Relaxed structures from a DFT study of SiH3N(CH3)2 adsorbed on Si-terminated CoSi2(111) precovered with 2.7 Me-amd per nm²

They can include metastable forms and reference structures, such as a clean host or a free molecule. Learned potentials proposed many of the starting structures, and made any amorphous part.

A slab (C18Co48H45N9Si97), relaxed in rev-vdW-DF2 with the first 72 atoms held:
217
Lattice="13.1029 0 0 -6.5515 11.3475 0 0 0 32.5" pbc="T T F"
Si 4.368 0 6
Si 10.919 0 6
Si 1.092 1.891 6
Si 7.643 1.891 6
Si -2.184 3.783 6
Si 4.368 3.783 6
Si 1.092 5.674 6
Si 7.643 5.674 6
Si -2.184 7.565 6
Si 4.368 7.565 6
Si -5.46 9.456 6
Si 1.092 9.456 6
Co 2.184 0 6.772
Co 8.735 0 6.772
Co -1.092 1.891 6.772
Co 5.46 1.891 6.772
Co 2.184 3.783 6.772
Co 8.735 3.783 6.772
Co -1.092 5.674 6.772
Co 5.459 5.674 6.772
Co -4.368 7.565 6.772
Co 2.184 7.565 6.772
Co -1.092 9.456 6.772
Co 5.459 9.456 6.772
Si 0 0 7.544
Si 6.551 0 7.544
Si 3.276 1.891 7.544
Si 9.827 1.891 7.544
Si 0 3.783 7.544
Si 6.551 3.783 7.544
Si -3.276 5.674 7.544
Si 3.276 5.674 7.544
Si 0 7.565 7.544
Si 6.551 7.565 7.544
Si -3.276 9.456 7.544
Si 3.276 9.456 7.544
Si 2.184 0 9.088
Si 8.735 0 9.088
Si -1.092 1.891 9.088
Si 5.46 1.891 9.088
Si 2.184 3.783 9.088
Si 8.735 3.783 9.088
Si -1.092 5.674 9.088
Si 5.459 5.674 9.088
Si -4.368 7.565 9.088
Si 2.184 7.565 9.088
Si -1.092 9.456 9.088
Si 5.459 9.456 9.088
Co 0 0 9.861
Co 6.551 0 9.861
Co 3.276 1.891 9.861
Co 9.827 1.891 9.861
Co 0 3.783 9.861
Co 6.551 3.783 9.861
Co -3.276 5.674 9.861
Co 3.276 5.674 9.861
Co 0 7.565 9.861
Co 6.551 7.565 9.861
Co -3.276 9.456 9.861
Co 3.276 9.456 9.861
Si 4.368 0 10.633
Si 10.919 0 10.633
Si 1.092 1.891 10.633
Si 7.643 1.891 10.633
Si -2.184 3.783 10.633
Si 4.368 3.783 10.633
Si 1.092 5.674 10.633
Si 7.643 5.674 10.633
Si -2.184 7.565 10.633
Si 4.368 7.565 10.633
Si -5.46 9.456 10.633
Si 1.092 9.456 10.633
Si 0.02 0.013 12.178
Si 6.561 0.008 12.176
Si 3.298 1.88 12.171
Si 9.825 1.881 12.175
Si -0.019 3.786 12.17
Si 6.525 3.784 12.182
Si -3.271 5.702 12.181
Si 3.281 5.687 12.173
Si 0.01 7.551 12.181
Si 6.556 7.552 12.175
Si -3.274 9.457 12.176
Si 3.257 9.46 12.178
Co 1.118 1.929 12.946
Co 7.644 1.904 12.944
Co 10.885 3.796 12.941
Co 1.101 5.643 12.947
Co 7.645 5.659 12.943
Co 4.383 7.584 12.945
Co 7.637 9.443 12.925
Co 4.384 11.336 12.934
Co 4.332 3.793 12.963
Co -2.165 7.596 12.967
Co 1.065 9.455 12.968
Co -2.162 11.323 12.971
Si 2.184 0.001 13.641
Si -1.09 1.9 13.632
Si 8.744 0.006 13.682
Si 5.456 1.898 13.67
Si -1.093 5.672 13.688
Si 5.454 5.677 13.701
Si 2.188 7.563 13.658
Si 8.733 7.554 13.706
Si 5.47 9.464 13.74
Si 2.188 3.787 13.788
Si 8.716 3.775 13.757
Si -1.08 9.46 13.814
Si 1.158 1.927 15.25
Si 10.845 3.777 15.226
Si 1.108 5.633 15.234
Si 7.651 5.627 15.227
Si 4.387 7.622 15.231
Si 7.633 9.42 15.205
Si 4.401 11.318 15.244
Si 7.65 1.897 15.261
Si 4.312 3.774 15.271
Si -2.159 7.603 15.256
Si 1.056 9.496 15.297
Si -2.131 11.295 15.297
Co -1.065 1.892 15.893
Co 5.446 1.87 15.94
Co 2.166 7.581 15.927
Co -4.339 11.318 15.902
Co 8.774 0.009 15.962
Co -1.11 5.66 15.999
Co 5.448 5.69 16.012
Co 8.734 7.516 16.033
Co 5.504 9.479 16.136
Co 8.681 3.772 16.162
Co 2.179 3.806 16.329
Co -1.079 9.449 16.381
Si 0.066 0.088 16.543
Si 6.43 3.748 16.613
Si -0.113 3.765 16.561
Si 3.319 5.785 16.596
Si 0.055 7.468 16.575
Si -3.371 9.439 16.582
Si 6.615 0.063 16.746
Si 3.289 1.833 16.707
Si 9.858 1.872 16.652
Si -3.233 5.687 16.684
Si 6.574 7.501 16.66
Si 3.282 9.479 16.684
N 5.904 8.686 18.023
N 9.148 4.451 18.073
N 1.992 3.849 18.347
H 7.513 5.754 18.307
H -5.255 9.446 18.321
N 10.25 2.414 18.416
H 1.161 5.779 18.351
H -2.199 7.564 18.396
N 3.604 8.826 18.446
N -1.071 9.335 18.414
N 3.036 1.805 18.523
H 7.526 1.843 18.621
H -2.689 11.255 18.6
N 0.061 11.33 18.58
H 10.938 0.491 18.804
C 9.983 3.632 18.833
C 4.774 8.339 18.786
H 1.571 9.032 18.817
C 8.17 5.145 18.942
C 6.933 9.278 18.906
C 2.405 2.84 19.103
C 1.396 4.974 19.059
C -1.702 8.222 19.12
C 11.027 1.495 19.247
C -0.491 10.257 19.175
C 3.43 0.639 19.292
C 7.244 1.053 19.332
H -1.006 1.764 19.251
C 2.456 8.639 19.331
H 6.578 10.246 19.3
H 7.55 4.407 19.482
H 0.452 4.698 19.564
H 2.276 7.58 19.559
H 8.661 5.819 19.665
H -0.963 7.609 19.674
H 7.188 8.609 19.747
H 2.564 0.153 19.777
H 8.163 0.715 19.847
H 2.086 5.378 19.825
H 4.244 6.526 19.754
H -2.471 8.573 19.835
C 4.912 7.385 19.937
H 5.935 7 20.008
H 4.183 0.889 20.06
H 6.556 1.502 20.072
C 10.56 4.152 20.121
H -2.421 5.242 20.067
H 10.642 1.48 20.279
H -1.561 3.699 20.311
H 2.62 9.192 20.273
C 2.183 2.853 20.595
C -0.453 10.112 20.676
H 1.127 3.061 20.829
H 4.629 7.836 20.902
H 9.914 3.92 20.987
H -0.036 9.134 20.961
H 2.457 1.904 21.064
H 2.777 3.653 21.067
H -1.469 10.157 21.099
H 0.15 10.895 21.147
H 4.67 10.288 21.299
H 0.137 0.274 21.794
Si 5.418 11.056 22.336
H 9.168 0.02 22.381
H 8.988 1.764 22.694
N 10.964 1.033 22.809
C 9.535 0.853 23
H 10.983 3.095 23.247
H -0.527 2.298 23.29
H 5.779 10.099 23.44
C 11.511 2.167 23.533
H 9.266 0.642 24.055
H 11.42 2.058 24.633

A slab (C18Co48H45N9Si97), relaxed in rev-vdW-DF2 with the first 72 atoms held:
217
Lattice="13.1029 0 0 -6.5515 11.3475 0 0 0 32.5" pbc="T T F"
Si 4.368 0 6
Si 10.919 0 6
Si 1.092 1.891 6
Si 7.643 1.891 6
Si -2.184 3.783 6
Si 4.368 3.783 6
Si 1.092 5.674 6
Si 7.643 5.674 6
Si -2.184 7.565 6
Si 4.368 7.565 6
Si -5.46 9.456 6
Si 1.092 9.456 6
Co 2.184 0 6.772
Co 8.735 0 6.772
Co -1.092 1.891 6.772
Co 5.46 1.891 6.772
Co 2.184 3.783 6.772
Co 8.735 3.783 6.772
Co -1.092 5.674 6.772
Co 5.459 5.674 6.772
Co -4.368 7.565 6.772
Co 2.184 7.565 6.772
Co -1.092 9.456 6.772
Co 5.459 9.456 6.772
Si 0 0 7.544
Si 6.551 0 7.544
Si 3.276 1.891 7.544
Si 9.827 1.891 7.544
Si 0 3.783 7.544
Si 6.551 3.783 7.544
Si -3.276 5.674 7.544
Si 3.276 5.674 7.544
Si 0 7.565 7.544
Si 6.551 7.565 7.544
Si -3.276 9.456 7.544
Si 3.276 9.456 7.544
Si 2.184 0 9.088
Si 8.735 0 9.088
Si -1.092 1.891 9.088
Si 5.46 1.891 9.088
Si 2.184 3.783 9.088
Si 8.735 3.783 9.088
Si -1.092 5.674 9.088
Si 5.459 5.674 9.088
Si -4.368 7.565 9.088
Si 2.184 7.565 9.088
Si -1.092 9.456 9.088
Si 5.459 9.456 9.088
Co 0 0 9.861
Co 6.551 0 9.861
Co 3.276 1.891 9.861
Co 9.827 1.891 9.861
Co 0 3.783 9.861
Co 6.551 3.783 9.861
Co -3.276 5.674 9.861
Co 3.276 5.674 9.861
Co 0 7.565 9.861
Co 6.551 7.565 9.861
Co -3.276 9.456 9.861
Co 3.276 9.456 9.861
Si 4.368 0 10.633
Si 10.919 0 10.633
Si 1.092 1.891 10.633
Si 7.643 1.891 10.633
Si -2.184 3.783 10.633
Si 4.368 3.783 10.633
Si 1.092 5.674 10.633
Si 7.643 5.674 10.633
Si -2.184 7.565 10.633
Si 4.368 7.565 10.633
Si -5.46 9.456 10.633
Si 1.092 9.456 10.633
Si 0.015 0.018 12.175
Si 6.564 0.018 12.178
Si 3.299 1.884 12.171
Si 9.823 1.879 12.171
Si -0.034 3.783 12.17
Si 6.525 3.78 12.18
Si -3.273 5.698 12.179
Si 3.284 5.684 12.171
Si 0.008 7.548 12.178
Si 6.564 7.537 12.178
Si -3.275 9.462 12.174
Si 3.262 9.455 12.174
Co 1.114 1.933 12.943
Co 1.101 5.635 12.939
Co 4.39 7.577 12.946
Co 7.631 9.447 12.916
Co 4.382 11.335 12.938
Co 7.647 1.915 12.968
Co 4.337 3.795 12.966
Co 10.869 3.792 12.953
Co 7.654 5.636 12.966
Co -2.17 7.597 12.954
Co 1.066 9.451 12.959
Co -2.16 11.33 12.97
Si 2.184 0.004 13.63
Si -1.092 1.897 13.637
Si 2.189 7.557 13.642
Si 8.74 0.001 13.656
Si 5.456 1.9 13.682
Si -1.095 5.672 13.67
Si 5.455 5.673 13.714
Si 8.728 7.56 13.689
Si 5.467 9.461 13.735
Si 2.193 3.784 13.785
Si 8.721 3.765 13.807
Si -1.084 9.462 13.797
Si 1.164 1.931 15.246
Si 10.839 3.753 15.249
Si 1.11 5.619 15.224
Si -2.173 7.602 15.236
Si 4.391 7.609 15.234
Si 7.62 9.434 15.191
Si 4.397 11.319 15.248
Si 7.668 1.906 15.302
Si 4.314 3.78 15.276
Si 7.649 5.594 15.261
Si 1.042 9.476 15.286
Si -2.121 11.31 15.297
Co -1.062 1.89 15.9
Co 2.162 7.561 15.904
Co -4.333 11.324 15.886
Co 2.206 11.332 15.919
Co 5.46 1.889 15.955
Co -1.11 5.657 15.967
Co 5.45 5.684 16.035
Co 8.701 7.537 16.003
Co 5.505 9.482 16.132
Co 2.182 3.804 16.332
Co -1.091 9.431 16.346
Co 8.729 3.758 16.357
Si 0.075 0.089 16.536
Si -0.112 3.764 16.556
Si -3.232 5.74 16.571
Si 3.316 5.782 16.616
Si 0.055 7.463 16.553
Si -3.375 9.442 16.551
Si 3.273 9.45 16.64
Si 6.599 0.044 16.734
Si 3.298 1.836 16.716
Si 9.886 1.809 16.69
Si 6.429 3.764 16.658
Si 6.558 7.503 16.681
N 5.887 8.763 18.053
N 1.901 3.804 18.339
H 1.059 5.729 18.346
H -2.252 7.523 18.345
H -5.262 9.525 18.258
N 8.901 3.918 18.374
N 3.574 8.876 18.414
N -1.118 9.292 18.376
H 11.006 0.096 18.543
N 2.947 1.761 18.521
N 10.105 1.963 18.497
H 7.581 5.549 18.465
H -2.745 11.224 18.6
N -0.009 11.299 18.565
H 7.323 1.873 18.664
C 4.761 8.498 18.833
H 1.549 9.148 18.753
C 6.987 9.277 18.902
C 2.234 2.754 19.081
C 9.614 3.061 19.098
C 1.279 4.919 19.052
C 8.281 5.013 19.12
C -1.74 8.166 19.071
C -0.557 10.217 19.146
C 10.833 0.939 19.226
C 3.293 0.568 19.276
C 2.408 8.72 19.28
C 7.076 1.052 19.351
H 6.663 10.193 19.428
H 0.325 4.635 19.534
H 9.026 5.749 19.479
H 2.186 7.662 19.484
H 11.823 1.294 19.567
H -0.995 7.54 19.599
H 7.332 8.531 19.637
H 2.397 0.046 19.657
H 5.55 4.708 19.82
H 1.957 5.319 19.831
H -2.493 8.507 19.807
H 7.993 0.767 19.896
H 7.723 4.625 19.989
H 10.261 0.565 20.095
H 3.963 0.8 20.122
H 6.337 1.437 20.072
H 4.721 3.181 20.139
H 5.838 7.207 20.16
C 4.919 7.803 20.153
H 2.562 9.255 20.233
H 4.071 7.128 20.332
H 0.683 2.557 20.546
C 1.783 2.65 20.516
C 9.848 3.291 20.569
C 4.993 4.147 20.589
C -0.524 10.059 20.646
H 10.179 4.324 20.745
H 4.06 4.71 20.798
H -0.151 9.061 20.919
H 2.213 1.786 21.029
H 10.607 2.612 20.971
H 4.964 8.515 20.996
H 8.916 3.148 21.143
H 2.04 3.552 21.089
H -1.535 10.147 21.075
H 0.113 10.811 21.122
H 6.881 5.762 21.665
N 5.803 3.949 21.79
H 5.09 1.447 22.103
C 6.26 5.199 22.384
H 5.421 5.86 22.689
Si 5.36 2.684 22.889
H 6.877 4.998 23.272
H 4.129 2.978 23.705
H 6.493 2.477 23.838

A slab (C18Co48H45N9Si97), relaxed in rev-vdW-DF2 with the first 72 atoms held:
217
Lattice="13.1029 0 0 -6.5515 11.3475 0 0 0 32.5" pbc="T T F"
Si 4.368 0 6
Si 10.919 0 6
Si 1.092 1.891 6
Si 7.643 1.891 6
Si -2.184 3.783 6
Si 4.368 3.783 6
Si 1.092 5.674 6
Si 7.643 5.674 6
Si -2.184 7.565 6
Si 4.368 7.565 6
Si -5.46 9.456 6
Si 1.092 9.456 6
Co 2.184 0 6.772
Co 8.735 0 6.772
Co -1.092 1.891 6.772
Co 5.46 1.891 6.772
Co 2.184 3.783 6.772
Co 8.735 3.783 6.772
Co -1.092 5.674 6.772
Co 5.459 5.674 6.772
Co -4.368 7.565 6.772
Co 2.184 7.565 6.772
Co -1.092 9.456 6.772
Co 5.459 9.456 6.772
Si 0 0 7.544
Si 6.551 0 7.544
Si 3.276 1.891 7.544
Si 9.827 1.891 7.544
Si 0 3.783 7.544
Si 6.551 3.783 7.544
Si -3.276 5.674 7.544
Si 3.276 5.674 7.544
Si 0 7.565 7.544
Si 6.551 7.565 7.544
Si -3.276 9.456 7.544
Si 3.276 9.456 7.544
Si 2.184 0 9.088
Si 8.735 0 9.088
Si -1.092 1.891 9.088
Si 5.46 1.891 9.088
Si 2.184 3.783 9.088
Si 8.735 3.783 9.088
Si -1.092 5.674 9.088
Si 5.459 5.674 9.088
Si -4.368 7.565 9.088
Si 2.184 7.565 9.088
Si -1.092 9.456 9.088
Si 5.459 9.456 9.088
Co 0 0 9.861
Co 6.551 0 9.861
Co 3.276 1.891 9.861
Co 9.827 1.891 9.861
Co 0 3.783 9.861
Co 6.551 3.783 9.861
Co -3.276 5.674 9.861
Co 3.276 5.674 9.861
Co 0 7.565 9.861
Co 6.551 7.565 9.861
Co -3.276 9.456 9.861
Co 3.276 9.456 9.861
Si 4.368 0 10.633
Si 10.919 0 10.633
Si 1.092 1.891 10.633
Si 7.643 1.891 10.633
Si -2.184 3.783 10.633
Si 4.368 3.783 10.633
Si 1.092 5.674 10.633
Si 7.643 5.674 10.633
Si -2.184 7.565 10.633
Si 4.368 7.565 10.633
Si -5.46 9.456 10.633
Si 1.092 9.456 10.633
Si 6.573 0.03 12.166
Si 3.262 1.893 12.162
Si 9.808 1.901 12.165
Si -0.014 3.796 12.172
Si 6.558 3.768 12.195
Si -3.279 5.691 12.17
Si 3.267 5.669 12.169
Si 6.587 7.549 12.169
Si 0.01 7.57 12.193
Si -3.261 9.428 12.181
Si 3.266 9.46 12.15
Si 6.556 11.335 12.182
Co 4.379 -0.001 12.885
Co 10.88 3.812 12.931
Co 4.379 7.578 12.875
Co 4.33 11.336 12.945
Co 1.094 1.926 12.991
Co 7.671 1.889 13.047
Co 4.324 3.773 12.969
Co 1.104 5.656 12.959
Co 7.684 5.667 13.008
Co -2.179 7.543 12.984
Co -5.43 9.423 12.967
Co 1.101 9.494 12.968
Si 2.193 0.003 13.621
Si 11.994 1.895 13.568
Si 5.46 5.673 13.577
Si 5.483 9.457 13.649
Si 5.444 1.89 13.664
Si -1.069 5.652 13.749
Si 2.191 7.579 13.652
Si -1.083 9.467 13.68
Si 8.73 -0.001 13.758
Si 2.162 3.788 13.824
Si 8.729 3.779 13.822
Si -4.348 7.555 13.817
Si 4.406 7.584 15.125
Si 10.926 3.755 15.21
Si -2.199 11.335 15.155
Si 4.3 11.266 15.246
Si 1.099 1.936 15.34
Si 4.275 3.754 15.298
Si 1.132 5.678 15.25
Si 7.663 5.675 15.33
Si -2.12 7.539 15.274
Si 7.657 9.386 15.3
Si 1.121 9.514 15.294
Si 7.612 1.865 15.369
Co 11.935 1.829 15.794
Co 5.444 5.667 15.809
Co 5.373 1.878 15.938
Co 2.208 7.606 15.933
Co 5.478 9.449 15.942
Co -4.387 11.321 15.873
Co -1.077 9.436 15.98
Co -0.968 5.534 16.135
Co 8.751 3.793 16.28
Co -4.305 7.52 16.32
Co 2.114 3.84 16.427
Co 8.677 0.017 16.531
Si -3.106 5.646 16.542
Si 3.363 5.789 16.487
Si 9.903 1.858 16.563
Si 6.471 3.794 16.609
Si 0.039 7.558 16.644
Si -3.234 9.565 16.569
Si 6.383 0.018 16.694
Si -0.018 0.082 16.654
Si 3.216 1.802 16.746
Si 6.497 7.522 16.67
Si 3.386 9.336 16.679
Si -0.145 3.464 16.941
H 2.879 10.605 17.686
N 8.779 3.832 18.306
N 6.514 3.892 18.421
H -2.273 4.08 18.371
N -4.228 7.477 18.365
H -2.142 7.739 18.368
N -0.008 0.415 18.496
N 2.264 3.994 18.453
H 4.487 4.125 18.484
H 1.375 5.898 18.515
N 6.576 7.37 18.495
N 2.968 1.805 18.573
H 4.505 7.529 18.567
H 7.311 9.836 18.566
H -3.103 11.133 18.674
Si 8.135 0.336 18.807
N -0.276 2.776 18.766
C 7.689 3.805 19.048
C 10.011 3.829 19.05
H 3.066 5.864 19.036
C 2.113 5.306 19.078
C 7.778 7.386 19.103
C -2.962 7.627 19.086
H 6.999 1.263 19.157
C -0.301 1.51 19.223
C 2.628 2.955 19.193
C 5.287 3.8 19.155
C 6.742 10.507 19.222
C 3.403 0.655 19.35
H -0.368 4.804 19.255
C 5.34 7.354 19.261
H -0.067 8.721 19.337
H 9.342 0.916 19.52
H 5.107 2.761 19.469
H 10.212 2.836 19.492
H 5.785 10.016 19.462
H 2.43 8.522 19.563
H -0.81 10.311 19.59
H -2.728 6.748 19.714
H -2.967 8.524 19.733
H 4.409 0.801 19.786
C -0.372 3.837 19.775
H 5.176 6.388 19.762
N 1.278 10.298 19.847
H 10.003 4.588 19.852
C -0.012 9.647 19.949
H 5.275 4.451 20.043
H 5.309 8.148 20.025
H 1.79 5.278 20.127
H -5.783 10.654 20.147
H 2.699 0.415 20.163
C 2.366 9.418 20.218
H 3.329 9.949 20.154
H -1.288 3.792 20.373
C 7.755 3.656 20.547
H 0.465 3.8 20.48
C 7.844 7.373 20.61
H 11.812 0.344 20.738
C -0.693 1.261 20.668
C 2.747 2.982 20.701
H 8.505 2.9 20.817
H 3.691 2.521 21.021
H 6.795 3.333 20.962
H 8.043 4.601 21.034
H 8.722 6.823 20.968
H 7.932 8.403 20.997
H -0.225 9.373 21.003
H 11.812 2.078 21.078
H 2.712 3.992 21.116
H 6.946 6.926 21.051
H 1.942 2.391 21.164
H 0.184 1.132 21.323
H 2.242 9.063 21.262

A slab (C18Co48H45N9Si97), relaxed in rev-vdW-DF2 with the first 72 atoms held:
217
Lattice="13.1029 0 0 -6.5515 11.3475 0 0 0 32.5" pbc="T T F"
Si 4.368 0 6
Si 10.919 0 6
Si 1.092 1.891 6
Si 7.643 1.891 6
Si -2.184 3.783 6
Si 4.368 3.783 6
Si 1.092 5.674 6
Si 7.643 5.674 6
Si -2.184 7.565 6
Si 4.368 7.565 6
Si -5.46 9.456 6
Si 1.092 9.456 6
Co 2.184 0 6.772
Co 8.735 0 6.772
Co -1.092 1.891 6.772
Co 5.46 1.891 6.772
Co 2.184 3.783 6.772
Co 8.735 3.783 6.772
Co -1.092 5.674 6.772
Co 5.459 5.674 6.772
Co -4.368 7.565 6.772
Co 2.184 7.565 6.772
Co -1.092 9.456 6.772
Co 5.459 9.456 6.772
Si 0 0 7.544
Si 6.551 0 7.544
Si 3.276 1.891 7.544
Si 9.827 1.891 7.544
Si 0 3.783 7.544
Si 6.551 3.783 7.544
Si -3.276 5.674 7.544
Si 3.276 5.674 7.544
Si 0 7.565 7.544
Si 6.551 7.565 7.544
Si -3.276 9.456 7.544
Si 3.276 9.456 7.544
Si 2.184 0 9.088
Si 8.735 0 9.088
Si -1.092 1.891 9.088
Si 5.46 1.891 9.088
Si 2.184 3.783 9.088
Si 8.735 3.783 9.088
Si -1.092 5.674 9.088
Si 5.459 5.674 9.088
Si -4.368 7.565 9.088
Si 2.184 7.565 9.088
Si -1.092 9.456 9.088
Si 5.459 9.456 9.088
Co 0 0 9.861
Co 6.551 0 9.861
Co 3.276 1.891 9.861
Co 9.827 1.891 9.861
Co 0 3.783 9.861
Co 6.551 3.783 9.861
Co -3.276 5.674 9.861
Co 3.276 5.674 9.861
Co 0 7.565 9.861
Co 6.551 7.565 9.861
Co -3.276 9.456 9.861
Co 3.276 9.456 9.861
Si 4.368 0 10.633
Si 10.919 0 10.633
Si 1.092 1.891 10.633
Si 7.643 1.891 10.633
Si -2.184 3.783 10.633
Si 4.368 3.783 10.633
Si 1.092 5.674 10.633
Si 7.643 5.674 10.633
Si -2.184 7.565 10.633
Si 4.368 7.565 10.633
Si -5.46 9.456 10.633
Si 1.092 9.456 10.633
Si 0.016 0.019 12.175
Si 6.565 0.018 12.177
Si 3.299 1.884 12.171
Si 9.824 1.88 12.172
Si -0.033 3.783 12.17
Si 6.525 3.781 12.18
Si -3.273 5.699 12.179
Si 3.285 5.686 12.171
Si 0.008 7.55 12.178
Si 6.565 7.538 12.178
Si -3.275 9.463 12.174
Si 3.263 9.456 12.174
Co 1.115 1.933 12.944
Co 1.101 5.636 12.938
Co 4.392 7.579 12.947
Co 7.631 9.448 12.917
Co 4.383 11.335 12.94
Co 7.648 1.916 12.966
Co 4.337 3.797 12.966
Co 10.87 3.793 12.951
Co 7.654 5.638 12.965
Co -2.171 7.599 12.954
Co 1.066 9.452 12.959
Co -2.16 11.33 12.97
Si 2.185 0.005 13.631
Si -1.092 1.898 13.637
Si 2.19 7.558 13.64
Si 8.74 0.002 13.656
Si 5.456 1.902 13.68
Si -1.095 5.673 13.669
Si 5.456 5.675 13.713
Si 8.727 7.561 13.691
Si 5.467 9.462 13.739
Si 2.193 3.786 13.785
Si 8.721 3.767 13.805
Si -1.083 9.464 13.797
Si 1.165 1.933 15.247
Si 10.84 3.756 15.247
Si 1.109 5.621 15.223
Si -2.173 7.606 15.237
Si 4.392 7.613 15.235
Si 7.62 9.437 15.193
Si 7.669 1.907 15.299
Si 4.314 3.782 15.276
Si 7.65 5.599 15.259
Si 1.043 9.478 15.287
Si -2.12 11.311 15.297
Si 4.399 11.319 15.251
Co -1.06 1.892 15.899
Co 2.162 7.562 15.9
Co -4.331 11.326 15.887
Co 2.207 11.334 15.919
Co 5.461 1.891 15.951
Co -1.111 5.66 15.965
Co 5.451 5.686 16.035
Co 8.7 7.54 16.006
Co 5.507 9.483 16.142
Co 2.181 3.808 16.332
Co 8.729 3.761 16.348
Co -1.089 9.435 16.35
Si 0.076 0.092 16.539
Si -0.112 3.768 16.554
Si -3.232 5.743 16.57
Si 3.317 5.785 16.614
Si 0.055 7.465 16.553
Si -3.373 9.444 16.552
Si 3.274 9.449 16.638
Si 6.601 0.048 16.733
Si 3.3 1.84 16.713
Si 9.887 1.812 16.686
Si 6.43 3.765 16.654
Si 6.555 7.505 16.684
N 5.879 8.79 18.08
H -5.268 9.554 18.248
N 1.904 3.817 18.344
H 1.113 5.762 18.332
H -2.228 7.521 18.35
N 8.905 3.929 18.36
H 7.577 5.556 18.446
N 3.564 8.9 18.418
N -1.121 9.308 18.381
H 11.015 0.111 18.548
N 2.957 1.775 18.516
N 10.111 1.976 18.492
H -2.794 11.21 18.614
N -0.014 11.316 18.565
H 7.354 1.875 18.65
H 1.526 9.128 18.716
C 4.755 8.559 18.863
C 7.008 9.272 18.91
C 1.275 4.941 19.042
C 2.244 2.768 19.081
C 9.621 3.078 19.087
C 8.27 5.017 19.105
C -1.743 8.183 19.078
C 10.843 0.959 19.226
C -0.57 10.239 19.15
C 3.294 0.593 19.288
C 7.085 1.067 19.343
C 2.391 8.754 19.275
H 0.289 4.68 19.467
H 9.007 5.753 19.481
H 2.198 7.7 19.529
H 6.7 10.163 19.486
H 11.832 1.32 19.561
H -1.001 7.577 19.632
H 7.385 8.498 19.6
H 2.401 0.114 19.726
H -2.519 8.521 19.791
H 7.99 0.77 19.901
H 4.939 3.354 19.913
H 1.926 5.32 19.853
H 7.702 4.622 19.963
H 5.485 5.032 19.956
H 10.273 0.591 20.099
H 4.005 0.827 20.101
H 6.347 1.477 20.052
C 4.901 7.954 20.229
H 2.514 9.339 20.202
H 5.844 7.405 20.313
H 4.074 7.258 20.428
H 0.978 1.872 20.549
C 1.809 2.6 20.514
C 9.857 3.314 20.556
C 5.006 4.247 20.558
H 10.151 4.358 20.734
C -0.557 10.095 20.651
H 3.971 4.575 20.79
H -0.142 9.118 20.941
H 10.643 2.662 20.951
H 1.456 3.533 20.961
H 4.884 8.722 21.023
H 2.616 2.198 21.139
H 8.934 3.136 21.137
H -1.579 10.134 21.06
H 0.037 10.878 21.134
H 7.254 6.138 21.746
N 5.782 3.955 21.763
H 5.177 1.939 21.89
C 5.236 2.84 22.526
Si 6.467 5.268 22.665
H 4.214 3.04 22.913
H 5.885 2.605 23.383
H 5.449 6.141 23.351
H 7.347 4.678 23.716
